First-principles data

Crystal & Space group & Method & Result \\
\hline
Be$_{3}$Pt$_{2}$Dy & P6/mmm, hexagonal & r²SCAN & energy above the convex hull of competing phases 85 meV/atom; density of states at the Fermi level 0.32 per eV per atom \\
Tl$_{2}$LuLi & P4/mmm, tetragonal & isotropic Eliashberg theory in PBEsol, with spin-orbit coupling & T$_{c}$ (iso. Eliashberg, w/ SOC) 0.4 K \\
MoRb3O3F3 & R3 & r²SCAN & ρ 4.00 g/cm³; energy above the convex hull of competing phases -26 meV/atom; atomization energy per atom 4.56 eV/atom \\
Al$_{2}$Zn$_{2}$RhLa & Cmmm, orthorhombic & r²SCAN & bulk resistivity at room temperature 24.0 micro-ohm cm \\
WCs$_{2}$S$_{4}$ & P3m1, trigonal & r2SCAN+rVV10 & magnetic moment per atom 0.00 μ_B/atom \\
TaPbS$_{2}$ & P6$_{3}$/mmc, hexagonal & r²SCAN & magnetic moment per atom 0.00 μ_B/atom \\
ZnCaNI & Cmcm, orthorhombic & r²SCAN & volume 24.1 Å3/atom \\
BeICl & I2$_{1}$2$_{1}$2$_{1}$, orthorhombic & r2SCAN+rVV10 & formation energy from the elements -1.14 eV/atom \\